1. I4 Li1 Y1 (#12): DFT-LDA (remark: doubtful) mean electron mass 1.07 electron masses
2. Li2 O1 (#164): rev-vdW-DF2 calculated smallest direct gap 1.991 eV
3. Ca1 Sr1 (#166): SOGGA11 density of states within about 0.2 eV of the Fermi level 1.399 states/eV per atom, mean Fermi velocity 4.157 10⁵ m/s, Drude plasma energy (mean over directions) 4.117 eV, Drude plasma energy (in the basal plane) 4.118 eV, Drude plasma energy (along c) 4.115 eV, resistivity times mean free path, ρλ (mean over directions) 14.61 10⁻¹⁶ Ω m²
4. Al4 Ni1 Rh1 Ru2 (#25), -3% uniaxial strain along [100], other dimensions held: r²SCAN resistivity at 300 K 4.7 μΩ cm
5. Mg3 S2 Te1 (#36): r²SCAN mean electron mass 0.24 electron masses
6. Cd2 S3 Te1 Zn2 (#160), -1% biaxial strain in the (0001) plane: HISS+SOC volume 24.0 Å³ per atom
7. Ba2 O6 Sb1 Tl1 (#87), at 8 GPa: GGA-PBEsol calculated smallest direct gap 1.036 eV
8. Hf2 In3 Mg1 (#123): HSE volume 21.9 Å³ per atom
9. Nb4W3Mo2 (P-3m1): MACE-MPA-0 (machine-learned potential) elastic constant C44 125.9 GPa, Poisson's ratio (Hill average) 0.351, longitudinal speed of sound in a polycrystal 5.710 km/s, transverse speed of sound in a polycrystal 2.732 km/s, elastic Debye temperature 356.6 K
10. MnCo2Sn3 (Cmmm): PET-OMat-S (machine-learned potential) bulk modulus 96 GPa
11. Al3SbAs2 (I-4m2): PET-OMat-S (machine-learned potential) energy of formation -0.34 eV per atom
12. VMn2 (C2/m), on the lattice of VMo2: GGA-PBEsol (remark: doubtful; without LO-TO splitting) top optical phonon 227 cm⁻¹